{"formula": "PtZn₃", "sg": "P6₃/mmc", "xc": "PET-MAD-S 1.6 (machine-learned potential)", "elastic constant C44 [GPa]": 45.27, "Poisson's ratio (Hill average)": 0.314, "longitudinal speed of sound in a polycrystal [km/s]": 4.038, "transverse speed of sound in a polycrystal [km/s]": 2.102, "elastic Debye temperature [K]": 290.4}